Simulation summary

Q: What does r²SCAN-L give for LuSi2TaO8 [I-4] (remark: doubtful)?
A: The electron effective mass m* is 5.38 mₑ.

Q: What does DFT (PBEsol) give for Ba2SeS2 [C2/m]?
A: The electron effective mass m* is 0.39 mₑ.

Task: estimate the TASK result for MgAg2SnSe4 [I-42m].
Answer: electron effective mass m* 0.20 mₑ

Q: What does DFT (PBEsol) give for CuCNSe [P6₃mc, hexagonal]?
A: The electron effective mass m* is 0.47 mₑ.

Q: What does DFT (PBEsol) give for LiTl₂AlCl₆ [Fm3̄m, cubic]?
A: The electron effective mass m* is 0.39 mₑ.

Task: estimate the DFT (PBEsol) result for Al₂SiSe [I4̄2d, tetragonal].
Answer: electron effective mass m* 0.35 mₑ

Q: What does TASK give for GaB₂As₂Sb [P3m1, trigonal]?
A: The electron effective mass m* is 0.15 mₑ.

Q: What does r2SCAN meta-GGA give for BaSrTiSe₄ [P2₁/m, monoclinic]?
A: The electron effective mass m* is 1.39 mₑ.

Task: estimate the r2SCAN meta-GGA result for Fr2AgSbBr2Cl4 [I4/mmm].
Answer: electron effective mass m* 0.34 mₑ

Task: estimate the HSE06 hybrid DFT result for CuNb₂O₆ [P1̄, triclinic] (remark: not the ground state; doubtful).
Answer: electron effective mass m* 2.42 mₑ

Task: estimate the DFT-LDA result for CaS₃ [Aea2, orthorhombic].
Answer: electron effective mass m* 0.58 mₑ

Q: What does r²SCAN-L give for Mg₃Zn₃SSe₂Te₃ [Pm, monoclinic]?
A: The electron effective mass m* is 0.18 mₑ.

Task: estimate the DFT (PBEsol) result for LiHg₂TlSeS₃ [Cm, monoclinic].
Answer: electron effective mass m* 0.06 mₑ

Task: estimate the vdW-DF2 result for Ir2As2TeSe [P21].
Answer: electron effective mass m* 0.32 mₑ

Task: estimate the DFT-LDA result for RbScTeSe [P1, triclinic] (remark: doubtful).
Answer: electron effective mass m* 0.67 mₑ

Task: estimate the r²SCAN+D3(BJ) result for MgHg₂Zn₂Te₅ [R3m, rhombohedral].
Answer: electron effective mass m* 0.07 mₑ

Task: estimate the vdW-DF3-opt2 result for CaGeTe₂ [P4/mmm, tetragonal].
Answer: electron effective mass m* 0.10 mₑ

Q: What does DFT (PBEsol) give for MgPO₃ [R3̄, rhombohedral]?
A: The electron effective mass m* is 0.86 mₑ.

Task: estimate the DFT (PBEsol) result for Li₄MgZn₃As₄ [P4̄3m, cubic].
Answer: electron effective mass m* 0.07 mₑ

Task: estimate the r2SCAN meta-GGA result for CsLiS [R-3m].
Answer: electron effective mass m* 0.49 mₑ

Task: estimate the DFT (PBEsol) result for Na5LiTePo2 [Imm2].
Answer: electron effective mass m* 0.16 mₑ

Task: estimate the r2SCAN meta-GGA result for ScSbSe₃ [P2₁/m, monoclinic].
Answer: electron effective mass m* 0.68 mₑ

Task: estimate the DFT-LDA result for BiAsTe₃ [P2₁/m, monoclinic].
Answer: electron effective mass m* 0.16 mₑ

Q: What does DFT (PBEsol) give for Li₂TlAsCl₆ [R3̄, rhombohedral]?
A: The electron effective mass m* is 0.72 mₑ.